First-principles data

compound & system & theory & remark & Cu 2p3/2 binding energy (referenced to the Fermi level, calibrated to one measured line) [eV] & Cu 2p3/2 CLS relative to the substrate component [eV] & initial-state Cu 2p3/2 chemical shift referenced to the substrate signal [eV] & Cu 2p3/2 XPS shift due to final-state effects, measured from the substrate's own peak [eV] \\
\hline
adsorbate-free Cu (111) facet & surface Cu atom (bonded to 9 Cu, and to Cl of the adsorbate; level with the adsorbate-free surface's top heavy atom; one of 9 alike) beside reacted BiCl3 (split into Bi (on Cu) and 3 × Cl (on Cu)), coverage 1.14 per nm² & r2SCAN ΔSCF on r2SCAN+rVV10 geometries & its lab check passed, but had no case like this; other products may be lower & 932.65 & -0.16 & -0.35 & 0.19 \\